With r²SCAN, we obtain for ordered Rb0.5K0.5AlSn [P4mm, #99] a nearest-neighbour bond length d(Al–Sn) of 2.84 angstrom, a nearest-neighbour bond length d(K–Sn) of 3.50 angstrom and a nearest-neighbour bond length d(Rb–Sn) of 3.59 angstrom.
With r²SCAN, we obtain for BaRh2Zn3 [P6/mmm, #191] a nearest-neighbour bond length d(Rh–Zn) of 2.55 angstrom and a nearest-neighbour bond length d(Ba–Rh) of 3.37 angstrom.
Calculations on MgCoRhSn [F-43m, #216] with r²SCAN yield a nearest-neighbour bond length d(Co–Sn) of 2.70 angstrom, a nearest-neighbour bond length d(Mg–Co) of 2.70 angstrom and a nearest-neighbour bond length d(Mg–Rh) of 2.70 angstrom.
With r²SCAN, we obtain for MgPd4Ag3 [I4/mmm, #139] a nearest-neighbour bond length d(Mg–Pd) of 2.76 angstrom and a nearest-neighbour bond length d(Pd–Ag) of 2.76 angstrom.
With r2SCAN+rVV10, we obtain for NOBr [P21/c] a nearest-neighbour bond length d(N–O) of 1.11 angstrom and a nearest-neighbour bond length d(N–Br) of 2.45 angstrom.
Calculations on K2CaCuBr5 [Cmc21, #36] with r2SCAN+rVV10 yield a nearest-neighbour bond length d(Cu–Br) of 2.39 angstrom, a nearest-neighbour bond length d(Ca–Br) of 2.84 angstrom and a nearest-neighbour bond length d(K–Br) of 3.19 angstrom.
Calculations on AgAu4Zn2 [I4/mmm, #139] with r²SCAN yield a nearest-neighbour bond length d(Ag–Au) of 2.80 angstrom and a nearest-neighbour bond length d(Au–Zn) of 2.80 angstrom.
Calculations on MgFeSi2O6 [C2/c, #15] with r2SCAN+U yield a nearest-neighbour bond length d(Si–O) of 1.59 angstrom, a nearest-neighbour bond length d(Mg–O) of 2.02 angstrom and a nearest-neighbour bond length d(Fe–O) of 2.06 angstrom.
Calculations on La3Au2N [Cmcm] with r²SCAN yield a nearest-neighbour bond length d(La–N) of 2.32 angstrom and a nearest-neighbour bond length d(La–Au) of 3.14 angstrom.
Calculations on CaHAt2 [P-1, #2] with r2SCAN+rVV10 yield a H–H nearest-neighbor distance of 0.74 angstrom, a nearest-neighbour bond length d(H–At) of 3.07 angstrom and a nearest-neighbour bond length d(Ca–At) of 3.23 angstrom.
Calculations on Ba2Pd4PtSn3 [P-4m2, #115] with r²SCAN yield a nearest-neighbour bond length d(Pd–Sn) of 2.67 angstrom, a nearest-neighbour bond length d(Pd–Pt) of 2.74 angstrom and a nearest-neighbour bond length d(Ba–Pd) of 3.47 angstrom.
With r2SCAN+rVV10, we obtain for C2H7N11 [P-1] a nearest-neighbour bond length d(H–N) of 1.01 angstrom, a N–N nearest-neighbor distance of 1.13 angstrom and a nearest-neighbour bond length d(C–N) of 1.32 angstrom.
Calculations on EuRh2Ge2 [I4/mmm, #139] with r²SCAN yield a nearest-neighbour bond length d(Rh–Ge) of 2.45 angstrom and a nearest-neighbour bond length d(Eu–Ge) of 3.24 angstrom.
Calculations on CuHgCr4S8 [F-43m, #216] with r²SCAN yield a nearest-neighbour bond length d(Cu–S) of 2.32 angstrom, a nearest-neighbour bond length d(Cr–S) of 2.40 angstrom and a nearest-neighbour bond length d(Hg–S) of 2.46 angstrom.
Calculations on ordered RhIn0.5Ga0.5 [P4/mmm, #123] with r²SCAN yield a nearest-neighbour bond length d(Rh–Ga) of 2.70 angstrom and a nearest-neighbour bond length d(Rh–In) of 2.70 angstrom.
With r²SCAN, we obtain for In3O3N [R-3m, #166] a nearest-neighbour bond length d(In–N) of 2.10 angstrom and a nearest-neighbour bond length d(In–O) of 2.12 angstrom.